Computed values

According to DFT (r2SCAN), TlGa<sub>3</sub>Al<sub>2</sub>N<sub>6</sub> (P3m1) has a lowest q = 0 optical phonon frequency ν<sub>opt</sub> (minus sign if imaginary) of 48.96 cm-1.
At the PET-MAD-S 1.6 (machine-learned potential) level, AlGa<sub>2</sub>B<sub>6</sub> (R-3m) shows a mean atomic volume of 9.2 Å3/atom.
According to SG4, LaScTa2O8 (C2, No. 5) has a theoretical bandgap of 3.63 eV.
According to r2SCAN+D3(BJ)-ATM+SOC, Cd<sub>2</sub>Mg<sub>2</sub>S<sub>3</sub>Te (R3m) has a theoretical bandgap of 0.50 eV.
According to DFT (PBEsol), Zr<sub>2</sub>WGe<sub>2</sub>Si<sub>4</sub> (C222) has an electrical resistivity at 300 K of 18.9 μΩ-cm.
According to rMS-RPBEl, ScCo<sub>2</sub>Pb (Fm-3m) has a ΔH<sub>f</sub> of -0.14 eV atom⁻¹.
According to PET-OMAD-S (machine-learned potential), RuIr<sub>3</sub> (I4/mmm) has a mean atomic volume of 13.9 Å3/atom.
According to DFT-LDA, Li<sub>2</sub>PbGeS<sub>3</sub>Se (Cm) ((010) in-plane biaxial strain of +1%) has a mean atomic volume of 20.7 Å3/atom.